monoclinic SnZnKRb (P2$_{1}$/m, no. 11)
functional: r²SCAN
calculated smallest valence-to-conduction band separation at the same k-point: 0.68 eV
calculated band gap in the presence of spin-orbit coupling: 0.52 eV